When an In atom (bonded to 5 O; 3.28 Å from the defect) at an O vacancy (charge 0; the missing O was bonded to 1 In, 1 Ga and 1 Zn; nearest metals Ga at 1.5 Å, Zn at 1.7 Å, In at 2.3 Å, Zn at 3.0 Å and Zn at 3.2 Å) in InGaZnO4 in a low-density amorphous state at 5.24 g/cm³ is calculated with HSE06 on r2SCAN geometries (remark: such values missed their lab check, which had only other elements; a learned potential made the glass; the structure isn't a minimum in HSE06), the ¹¹⁵In C_Q is -156 MHz.
When an In atom (with a share of the trapped electrons; neighbours O at 2.08, 2.20, 2.34 and 2.37 Å; nearest metal In at 2.94 Å; 1.63 Å from the defect) at an O vacancy (charge 0; the missing O was bonded to 3 In; nearest metals In at 1.6 Å, In at 2.0 Å, In at 2.2 Å, Ga at 3.0 Å and Zn at 3.2 Å) in amorphous In-Ga-Zn oxide (In:Ga:Zn = 4:2:3) is calculated with r²SCAN (remark: such values missed their lab check, which had only other elements; a learned potential made the glass), the ¹¹⁵In C_Q is -240 MHz and the electric field gradient asymmetry parameter is 0.49.
We ran HSE06 on r2SCAN geometries on an In atom (with a share of the trapped electrons; neighbours O at 2.14, 2.20, 2.26, 2.26 and 2.40 Å; nearest metal Zn at 2.85 Å; 2.25 Å from the defect) at an O vacancy (charge 0; the missing O was bonded to 2 In, 1 Ga and 1 Zn; nearest metals Zn at 1.4 Å, In at 2.3 Å, In at 2.4 Å, Ga at 2.4 Å and Zn at 3.5 Å) in a-InGaZnO (In:Ga:Zn = 2:1:1) (remark: such values missed their lab check, which had only other elements; a learned potential made the glass; it may ionize in a larger cell) and found that its ¹¹⁵In C_Q is -252 MHz and its electric field gradient asymmetry parameter is 0.61.
When an In atom (bonded to 5 O; 3.40 Å from the defect) at an O vacancy holding one H (charge +1; as H on metal; the missing O was bonded to 1 In and 2 Ga; nearest metals Ga at 1.8 Å, Ga at 2.2 Å, In at 2.3 Å, In at 3.2 Å and Ga at 3.2 Å) in amorphous indium gallium oxide with an atomic In:Ga ratio of 3:1 is calculated with r²SCAN (remark: such values missed their lab check, which had only other elements; a learned potential made the glass), the ¹¹⁵In C_Q is 224 MHz and the electric field gradient asymmetry parameter is 0.62.
When an In atom (bonded to 6 O at 2.05 to 2.48 Å) in amorphous In-Ga-Zn oxide (In:Ga:Zn = 1:1:2) (defect-free, quenched sample 5) is calculated with r²SCAN (remark: such values missed their lab check, which had only other elements; a learned potential made the glass), the ¹¹⁵In C_Q is 83 MHz and the electric field gradient asymmetry parameter is 0.69.